Within r2SCAN+D3(BJ), a freestanding sheet of BiAs3S6 [P21/m] (1-layer slab) is found to have an energy of formation of -0.19 eV per atom.
Within DFT-r2SCAN, Co substituting for Fe in Nb2Fe [I4/mcm] (1 in 8) is found to have a density of states within about 0.4 eV of the Fermi level of 1.065 states/eV per atom.
Pt4NiAl2Co3 [Amm2] was studied in DFT (LDA) (remark: doubtful: it includes the strain energy of another functional's geometry), where its energy of formation equals -0.41 eV per atom.
NbCuSn [Pnma] was studied in DFT-r2SCAN, where its lattice constant a equals 6.645 Å, its lattice constant b equals 3.910 Å, its lattice constant c equals 7.893 Å, its density equals 8.912 g/cm³, its mean distance to the nearest neighbour equals 2.589 Å and its shortest distance between two atoms equals 2.486 Å.
Cl substituting for O (5-fold site) in Sr2ZnTeO6 [C2/m] (1 in 24) was studied in r2SCAN+D3(BJ)-ATM, where its substitution energy equals 3.43 eV.
GeSi8C [R3m] was studied in PET-MAD-S 1.6 (machine-learned potential), where its bulk modulus equals 97 GPa.
Zn substituting for Ga (site 1 of 2) in MnRu4FeGa2 [P4/mmm] (1 in 8) was studied in r2SCAN+rVV10 (remark: doubtful: the average over energy may be far from the value at the Fermi level itself, and can even change the other way), where its spin polarisation near the Fermi level equals 59.64 %.
scheelite-type LuVO4 [I41/a] was studied in DFT-PBEsol, where its density equals 7.138 g/cm³, its mean distance to the nearest neighbour equals 1.822 Å, its lattice constant a equals 4.963 Å, its lattice constant c equals 10.95 Å and its mean distance from V to its 4 nearest neighbours equals 1.728 Å. Measurements on LuVO4 (zircon-type, I41/amd) find a density of 6.266 g/cm³ (single crystal, 296 K, X-ray density, single-crystal X-ray diffraction).
PdAu [C2/m] was studied in DFT-r2SCAN, where its lattice constant a equals 9.423 Å, its lattice constant b equals 2.854 Å and its lattice constant c equals 4.895 Å.
Within DFT-HSE06, a K_Cs center in Cs2ZrBr5I [I4mm] (1 of 8 replaced) (remark: doubtful: it includes the strain energy of another functional's geometry) is found to have a substitution energy of 0.44 eV.
A neutral V_Pt center (site 4 of 5) in MoFePt14 [P4/mmm] (32-atom simulation cell, with respect to the elemental phases) was studied in PET-OMat-S (machine-learned potential), where its defect formation energy equals 1.21 eV.
Within DFT-r2SCAN, MgCd3SSe3 [P1] is found to have a volume of 27.3 Å³ per atom.
Within DFT-PBEsol, a (110)-oriented surface of TaCoAl2 [P4/mmm] (10.0 Å slab) is found to have a surface energy of 2.37 J/m².
The (11-20) surface of IrCo4Ni3 [P3m1] (6.3 Å film) was studied in HSE12s, where its computed band gap equals 0.00 eV.
Within DFT (LDA), Zr3HfTi2Ge2P [Amm2] (remark: doubtful: it includes the strain energy of another functional's geometry) is found to have an energy of mixing from Zr3Ti3Ge2P and Zr3Hf3Ge2P in the P-62m structure of 7.675 meV/atom.
A neutral V_Mg center (8-fold site) in Mg3Pd4Sb [R-3m] (supercell size: 32 atoms) was studied in r2SCAN-L, where its density of states within about 0.4 eV of the Fermi level equals 0.341 states/eV per atom.